First-principles data

With RPBE//r2SCAN+rVV10, we obtain for the reaction O-SiH2(NHtBu)* + H2O → O-SiH2(OH)* + tBuNH2 (co-reactant's ligand exchange; following O-H* + SiH2(NHtBu)2 → O-SiH2(NHtBu)* + tBuNH2; the grafted Si is bonded to two O of the surface) on hydroxylated m-HfO2(-111), OH_t = 2.3 nm⁻² and OH_br = 2.3 nm⁻² (t = terminal, br = bridging) (surface supercell of 1.31 nm²) (remark: not checked against measurements; other bonds change too) an energy of reaction between isolated reactants and isolated products of -1.17 eV, a reaction energy ΔE, separated reactants → adsorbed products (before desorption) of -0.72 eV and a desorption energy E_des (gaseous product) of -0.45 eV.